{"compound": "MnFe9CoPt", "space_group": "P4mm, No. 99", "method": "r²SCAN", "unit cell dimension a [Å]": 4.089, "c [Å]": 8.776, "calculated density [g/cm³]": 9.185, "mean nearest-neighbour distance [Å]": 2.494}
{"compound": "chalcopyrite copper aluminium ditelluride", "system": "under biaxial strain of +3% in the (001) plane", "method": "PBEsol", "volume [Å³/atom]": 28}